DFT results

compound, symmetry, system, theory, remark, result
Ca5Sr, C2/m, -, GGA-PBE, -, density of states within about 0.4 eV of the Fermi level 1.211 states/eV per atom
GaCsS2-mC16(001) surface, -, 5.5 Å thin film, PBE+D3(BJ), -, electron affinity 2.2 eV
Pb3C2Ge, P3m1, "B substituting for C (site 2 of 2), 12.5% B", GGA-PBE, -, lattice constant a 3.970 Å; lattice constant c 10.38 Å; mean distance from the doped site to its 4 nearest neighbours 2.386 Å; change in volume per atom -0.197 %
ZrHfSe2Te2, P2/m, "Sb_Te, 12.5% Sb-doped", rev-vdW-DF2, -, density of states within about 0.4 eV of the Fermi level 0.272 states/eV per atom
W2TeSe3, P3m1, -, optB86b-vdW, -, energy of mixing from WTe2 and WSe2 in the P63/mmc structure 22.01 meV/atom
4H-SiC, -, "neutral F_i, supercell size: 32 atoms", GGA-PBEsol, -, largest shift of a host atom 0.084 Å
GaAl2SbAs2, I-4m2, -, GLLB-SC, -, calculated smallest direct gap 1.709 eV
ZnHg2Te3, P1, "Bi_Te (site 5 of 6), 1 in every 12 substituted", PBE+D3, doubtful: it includes the strain energy of another functional's geometry, substitution energy 1.3 eV
Cu2BaAs2(101) surface, I4/mmm, 3.9 Å thin film, optB88-vdW, -, density of states within about 0.2 eV of the Fermi level 0.369 states/eV per atom
Al6Cu5Ir, Pmmm, "neutral V_Cu (next to 8 Al, 5 Cu and 1 Ir), relative to the pure elements, supercell of 24 atoms", DFT-LDA, doubtful: it includes the strain energy of another functional's geometry, defect formation energy 0.4 eV
MoSeTe, P6_3mc, "nanosheet, 3 ML", PBE+D3(BJ), doubtful, ionization energy 5.4 eV
LiZr(100) surface, P4/nmm, 4.5 Å thin film, r2SCAN meta-GGA, doubtful: it includes the strain energy of another functional's geometry, surface energy 1.3 J/m2